Simulation summary

[DFT-PBEsol] VNi2Zn (P4/mmm), Al substituting for Zn, 1 in 8: substitution energy E_sub = -0.6 eV
[DFT-PBEsol] MgHfN2 (R-3m, No. 166): ΔEf = -1.6 eV atom⁻¹